Within DFT (r2SCAN), HfPd2Ag [I4/mmm] is found to have a net magnetization of 0.00 μB/atom. orthorhombic CsSiF₅ [P2₁2₁2₁] was studied in r2SCAN+rVV10, where its atomic volume equals 15.6 Å^3/atom. The (110) surface of LiTiPt2 [Fm-3m] was studied in DFT-PBEsol, where its WF equals 4.34 eV. monoclinic Ni₅Pt₁₀CuZn₃Al [Pm] was studied in DFT (r2SCAN), where its atomic volume equals 13.5 Å^3/atom.